Simulation summary

DD-RSH-CAM run on ZnMgSe₂ in #115, substitutional tin impurity at the zinc site (Sn_Zn), chemically ordered alloy finished: minimum Sn–Se interatomic distance in charge state +2 = 2.54 Å, Sn displacement from the ideal lattice site, charge state +2 = 0.01 Å, minimum Sn–Se interatomic distance in charge state +1 = 2.68 Å, Sn displacement from the ideal lattice site, charge state +1 = 0.01 Å, minimum Sn–Se interatomic distance in charge state 0 = 2.82 Å, Sn displacement from the ideal lattice site, charge state 0 = 0.03 Å